Simulation summary

compound	observed	method	band offset VBM(film) − VBM(substrate) [eV]	band offset CBM(film) − CBM(substrate) [eV]
Cs₂PbCl₆(111) deposited on CaCrO₄(100)	-	r²SCAN+rVV10 with HSE06 band edges	-0.0818	-1.22
BiOBr(001) deposited on MoSe₂(0001)	-	r²SCAN+rVV10 with HSE06 band edges	-2.47	-1.08
MgO(100) deposited on Ca₃SnO(100)	-	r²SCAN+rVV10 with HSE06 band edges	-5.08	1.37
ZnAl₂O₄(110) deposited on Si(110)	-	r²SCAN+rVV10 with HSE06 band edges	-3.26	1.67
CdP₂(100) deposited on tetragonal BaTiO₃(110)	-	r²SCAN+rVV10 with HSE06 band edges	2.42	1.25
C2/c Ta2O5(100) on R-3 CaMgC2O6(10-11)	-	r²SCAN+rVV10 with HSE06 band edges	-0.0946	-2.61
monoclinic Al₂O₃(100) deposited on hexagonal CuAlO₂(10-10)	-	r²SCAN+rVV10 with HSE06 band edges	-1.78	1.35
Pna21 CdP2(010) on P21/c HfO2(10-1)	-	r²SCAN+rVV10 with HSE06 band edges	3.55	7.78e-05
CaO₂(001) deposited on LiCoO₂(0001)	-	r²SCAN+rVV10 with HSE06 band edges	-1.31	-0.454
F-43m ZnSe(110) on Fm-3m MgO(100), fit 2	-	r²SCAN+rVV10 with HSE06 band edges	0.472	-3.88
CuInO₂(01-12) deposited on TiO₂(110) [P4₂/mnm]	-	r²SCAN+rVV10 with HSE06 band edges	1.90	0.216
ZnGeO₃(0001) deposited on Si(111)	-	r²SCAN+rVV10 with HSE06 band edges	-4.09	-0.738
P-3m1 SrMg2Bi2(0001) on P63/mmc AgCoO2(0001)	-	r²SCAN+rVV10 with HSE06 band edges	1.64	-0.592
CaO(100) deposited on ZrGeO₄(001)	-	r²SCAN+rVV10 with HSE06 band edges	1.09	0.578
Pm-3m SrTiO3(110) on P63/mmc InGaO3(11-20)	-	r²SCAN+rVV10 with HSE06 band edges	0.760	0.798
LaOBr(001) deposited on GaAs(110)	-	r²SCAN+rVV10 with HSE06 band edges	-2.52	1.20
Pcca BiGaO3(010) on Cmc21 Si2N2O(110), fit 2	-	r²SCAN+rVV10 with HSE06 band edges	0.00453	-3.71
Ga₂Te₅(101) deposited on CdTe(100)	-	r²SCAN+rVV10 with HSE06 band edges	-0.0788	0.125
FeBO₃(0001) deposited on HfS₂(0001)	-	r²SCAN+rVV10 with HSE06 band edges	-2.09	-0.207
rhombohedral GeTe(11-20) deposited on GeSb₂Te₄(0001)	-	r²SCAN+rVV10 with HSE06 band edges	-0.0771	0.401
CaCN₂(01-12) deposited on CuGaS₂(110)	-	r²SCAN+rVV10 with HSE06 band edges	-1.51	1.16
I-4 ZnAl2Te4(100) on Fd-3m Si(100)	-	r²SCAN+rVV10 with HSE06 band edges	-0.284	0.796
Bi₂O₂Se(112) deposited on hexagonal BN(0001)	-	r²SCAN+rVV10 with HSE06 band edges	1.62	-2.95
ε-GaSe(0001) deposited on PbTi₃O₇(001)	-	r²SCAN+rVV10 with HSE06 band edges	1.07	-0.440
Ge(100) deposited on MoSe₂(0001)	-	r²SCAN+rVV10 with HSE06 band edges	0.911	0.180
R-3m Bi2Te2Se(0001) on P-3m1 Hf2N2S(0001)	-	r²SCAN+rVV10 with HSE06 band edges	0.600	-0.854
P-3m1 CaZn2As2(0001) on R-3m CaGa2As2(20-25)	-	r²SCAN+rVV10 with HSE06 band edges	-0.703	0.108
hexagonal MoTe₂(0001) deposited on CdTe(110), coincidence cell 3	the interface of MoTe2 with CdTe: valence band offset 0.03 eV (MoTe2's edge is the higher, CdTe(111) film on MoTe2(0001), photoemission)	r²SCAN+rVV10 with HSE06 band edges	0.322	0.239
InAs(110) deposited on CuInO₂(01-12)	-	r²SCAN+rVV10 with HSE06 band edges	0.745	-0.651
I-42d CuGaS2(101) on Ia-3 La2O3(110)	-	r²SCAN+rVV10 with HSE06 band edges	1.24	-1.49
In₄Sn₃O₁₂(100) deposited on Zn₂V₂O₇(021)	-	r²SCAN+rVV10 with HSE06 band edges	0.151	-0.521
P-43m Cu3NbSe4(100) on Fd-3m Si(100)	-	r²SCAN+rVV10 with HSE06 band edges	-0.693	0.340